tetragonal VAgAl [P4/nmm]
functional: r2SCAN meta-GGA
B<sub>0</sub>: 132 GPa

orthorhombic YNbNi [Pmmn]
functional: r2SCAN meta-GGA
C<sub>abs</sub>/V of a small sphere in water (400–700 nm): 14 μm²/μm³
C<sub>abs</sub>/V of a small sphere in water (700–1350 nm): 3.9 μm²/μm³

hexagonal Rh<sub>2</sub>Ta<sub>9</sub>S<sub>6</sub> [P-62m]
functional: r2SCAN meta-GGA
unscreened free-electron (Drude) plasma energy: 1.92 eV
minimum unscreened plasma energy over polarizations: 1.17 eV
lowest plasmon energy: 21.56 eV
total solar absorptance of an opaque surface: 49 %
visible light transmittance of a 10 nm film: 25 %
hyperbolic spectral bandwidth Δ(ħω): 0.00 eV

rhombohedral ScSiSe<sub>3</sub> [R-3]
functional: r2SCAN+rVV10
linear pressure coefficient of E<sub>g</sub>: -41.8 meV/GPa
calculated derivative of the band gap with respect to ln V: 1.12 eV
calculated derivative of the smallest direct gap with respect to ln V: 0.89 eV
bulk modulus B: 26.7 GPa